Simulation summary

r2SCAN predicts that PtAl2 (platinum dialuminide) (Fm-3m, no. 225) (fluorite-type structure, under a constant hydrostatic tension of 2 GPa, in tension along [111], other stresses relaxed, stress and strain counted from the hydrostatic state) has a distance between the Pt-Al neighbours that the load stretches most (at 0% tensile strain) of 2.567 Å, a distance between the Pt-Al neighbours that the load stretches most (at 1% tensile strain) of 2.579 Å, a distance between the Pt-Al neighbours that the load stretches most (at 2.5% tensile strain) of 2.599 Å, a distance between the Pt-Al neighbours that the load stretches most (at 5% tensile strain) of 2.634 Å, a distance between the Pt-Al neighbours that the load stretches most (at 7.5% tensile strain) of 2.673 Å and a distance between the Pt-Al neighbours that the load stretches most (at 10% tensile strain) of 2.713 Å.